Calculated properties

contact between two (111) faces of Al3Sc in the L12 structure with 3.5 nitrogen atoms per square nanometer in between, listed from the bottom up, close-packed rows parallel, the two leads twinned by DFT (r2SCAN) (remark: an idealized interface) → mean Bader charge of the interlayer's N atoms -2.60 e, smallest distance between an nitrogen atom and any aluminum atom 1.99 angstrom, smallest distance between an nitrogen atom and any scandium atom 2.15 angstrom
fcc-Cu(111)/melt-quenched-Ti2ON/fcc-Cu(111) stack with a barrier of about 10 Å, the lowest in energy of 3 small samples, listed from the bottom up, close-packed rows parallel, the two leads aligned by DFT (r2SCAN) (remark: a learned potential made the glass) → mean Bader charge of the interlayer's N atoms -1.70 e, mean Bader charge of the interlayer's Ti atoms 1.69 e, mean Bader charge of the interlayer's O atoms -1.34 e
C11b MoSi2(110)/N/C11b MoSi2(110) junction with 2.8 N atoms/nm², listed from the bottom up, close-packed rows parallel by DFT (r2SCAN) (remark: an idealized interface) → mean Bader charge of the interlayer's N atoms -2.28 e, smallest distance between an nitrogen atom and any silicon atom 1.80 angstrom, smallest distance between an nitrogen atom and any molybdenum atom 2.04 angstrom
body-centred cubic Mo(110) / melt-quenched Ti3SiN4 / body-centred cubic Mo(110) structure with a Ti3SiN4 thickness near 10 Å, the lowest in energy of 3 small samples, listed from the bottom up, close-packed rows parallel by DFT (r2SCAN) (remark: a learned potential made the glass) → mean Bader charge of the interlayer's N atoms -1.75 e, mean Bader charge of the interlayer's Ti atoms 1.76 e, mean Bader charge of the interlayer's Si atoms 0.82 e
CsCl-structured RhAl(110) on both sides of 8 N atoms per square nanometre, listed from the bottom up, close-packed rows parallel by DFT (r2SCAN) (remark: an idealized interface) → mean Bader charge of the interlayer's N atoms -2.00 e, smallest distance between an nitrogen atom and any aluminum atom 2.05 angstrom, smallest distance between an nitrogen atom and any rhodium atom 2.15 angstrom
pair of B20-CoSi(001) leads joined through 7.8 × 10¹⁴ atoms cm⁻² of nitrogen, listed from the bottom up, close-packed rows parallel by DFT (r2SCAN) (remark: an idealized interface; a lower structure may exist) → mean Bader charge of the interlayer's N atoms -2.09 e, smallest distance between an nitrogen atom and any silicon atom 1.75 angstrom, smallest distance between an nitrogen atom and any cobalt atom 1.83 angstrom
fcc Cu(111) junction with an N areal density of 12 × 10¹⁸ m⁻² between the two Cu leads, listed from the bottom up, close-packed rows parallel, the two leads twinned by DFT (r2SCAN) (remark: an idealized interface; a lower structure may exist) → mean Bader charge of the interlayer's N atoms -1.32 e, smallest distance between an nitrogen atom and any copper atom 1.84 angstrom
fcc Rh(001) junction with an N areal density of 6.9 × 10¹⁸ m⁻² between the two Rh leads, listed from the bottom up, close-packed rows parallel by DFT (r2SCAN) (remark: an idealized interface) → mean Bader charge of the interlayer's N atoms -0.80 e, smallest distance between an nitrogen atom and any rhodium atom 1.88 angstrom